SiSb2Te4 (space group R-3m), sheet, 2 layers
functional: DFT-HSE06
electron affinity: 4.10 eV

(100)-oriented Cd2Zn3S4Se surface (space group Imm2, No. 44), 5.9 Å thick film
functional: DFT-PBEsol
calculated smallest direct gap: 1.782 eV

Na9Ta2VTe12 (space group P3m1, No. 156)
functional: DFT-HSE06
volume: 32.0 Å³ per atom

In2GaAs3 (space group C2221), (110) surface, 11.3 Å film
functional: DFT-PBEsol
surface energy: 0.81 J/m²

CoNi3Cu2, (0001)-oriented slab, thickness ≈ 12 Å
functional: DFT-HSE06
remark: doubtful: the run may have ended in a false, metastable or unconverged electronic or spin state
magnetic moment: 0.72 μB per atom

Mn3Co (space group I4/mmm, No. 139), neutral vacancy on the Mn sublattice (V_Mn) (site 1 of 3), 32 atoms per supercell
functional: DFT-PBEsol
remark: doubtful
density of states within about 0.4 eV of the Fermi level: 1.154 states/eV per atom
spin polarisation near the Fermi level: 9.35 %
net spin moment of the cell: 2.564 μB
largest spin moment on one atom: 1.971 μB

K2SrZn2S4 (space group C2/m, No. 12), neutral Sr self-interstitial (Sr_i), 27 atoms per supercell
functional: DFT-r2SCAN
largest shift of a host atom: 2.946 Å

(11-20)-oriented AuAg surface (space group P-6m2, No. 187), 7.1 Å thick film
functional: EAM (force field)
surface energy: 1.13 J/m²

double perovskite Sr2InNbO6 (space group P2_1/c, No. 14), Ge at the Nb position (Ge_Nb), site fraction 1/4
functional: r²SCAN50
calculated widest gap near the Fermi level: 4.886 eV
calculated gap between filled and empty levels: 2.968 eV
net spin moment of the cell: 1 μB
largest spin moment on one atom: 0.280 μB

Mg3Y3AgCuZn (space group P-6, No. 174)
functional: DFT-r2SCAN
density of states within about 0.4 eV of the Fermi level: 0.778 states/eV per atom

Sc3NiAu2 (space group P-3m1), (10-10) surface, 4.0 Å film
functional: SevenNet-0 (machine-learned potential)
surface energy: 1.02 J/m²

SrLaPt2As2 (space group P-3m1, No. 164)
functional: PET-OMat-S (machine-learned potential)
remark: without LO-TO splitting
highest zone-center phonon: 192 cm⁻¹

In4NAs3 (space group P2_1, No. 4), neutral vacancy on the In sublattice (V_In) (site 2 of 4), vs. pure elements, 32 atoms/cell
functional: DFT-r2SCAN
remark: doubtful: it includes the strain energy of another functional's geometry
formation energy: 2.12 eV

Rb3K2CuAs2 (space group R-3m, No. 166)
functional: HISS
shear modulus (Hill average): 8.71 GPa
Young's modulus (Hill average): 22.57 GPa
elastic constant C11: 35.37 GPa
elastic constant C12: 13.35 GPa
elastic constant C13: 4.93 GPa
elastic constant C33: 48.94 GPa

Cs2Mn3Te4 (space group Ibam, No. 72), As at the Te position (As_Te), site fraction 1/16
functional: DFT-r2SCAN
remark: not the ground state
substitution energy: 1.40 eV

(110)-oriented NiAlGe surface (space group F-43m, No. 216), 7.9 Å thick film
functional: DFT-r2SCAN
calculated band gap: 0.00 eV

(010)-oriented LaSbP2 surface (space group Cm, No. 8), 4.0 Å thick film
functional: DFT-PBEsol
remark: doubtful: the cells may differ in a second way, such as a distortion that only some of them made, so their differences needn't come from the stated change
calculated band gap: 0.47 eV

(101)-oriented BaMgAu surface (space group P4/nmm, No. 129), 15.9 Å thick film
functional: WC
work function: 3.31 eV

(100)-oriented MgHgSe2 surface (space group Pna2_1, No. 33), 3.7 Å thick film
functional: DFT-r2SCAN
ionization energy: 5.90 eV

(010)-oriented ZrInSb2 surface (space group Amm2, No. 38), 5.9 Å thick film
functional: SCAN+rVV10
work function: 4.30 eV

Sc6IrO12 (space group R-3, No. 148)
functional: DFT-PBEsol
largest spin moment on one atom: 1.268 μB

La2InGa (space group P4/mmm, No. 123), Sn at the Ga position (Sn_Ga), site fraction 1/8
functional: r²SCAN+SOC
density of states within about 0.4 eV of the Fermi level: 0.594 states/eV per atom

Ba2Pt3, (110)-oriented slab, thickness ≈ 7 Å
functional: rev-vdW-DF2
work function: 3.21 eV

Ga3Al2B3P8 (space group P222, No. 16), neutral O interstitial (O_i), 32 atoms per supercell
functional: DD-RSH-CAM
calculated widest gap near the Fermi level: 1.720 eV
calculated gap between filled and empty levels: 1.720 eV